First-principles data

## α-cristobalite SiO2(101) with 4.9 single silanols per nm², band of the C-C stretch of CH bonded to two C and Hf (the lower in wavenumber of 2 such; one mode per cell) at the reacting site after the step O-Hf(C5H5)(NMe2)2* → O-HfH(C5H5)(NMe2)* + MeN=CH2 (earlier: HfCp(NMe2)3 binds at O-H and loses NMe2 as HNMe2), 1.6 nm² cell
r2SCAN+rVV10 results
remark: such values missed their lab check in r2SCAN+rVV10; the product may have lower forms
harmonic wavenumber: 1149 cm-1
harmonic wavenumber with D in place of H: 1089 cm-1

## β-Si₃N₄(0001) surface terminated with 6.0 NH₂ and 6.0 NH per nm², band of the symmetric N-H stretch of weakly hydrogen-bonded NH2 bonded to Si (2 modes per cell) at the reacting site after the step N-H* + HfBr4 → N-HfBr3* + HBr, cell area 1.5 nm²
r2SCAN+rVV10 results
remark: such values missed their lab check in r2SCAN+rVV10; the product may have lower forms
harmonic wavenumber (intensity-weighted mean): 3473 cm-1
harmonic wavenumber with D in place of H: 2517 cm-1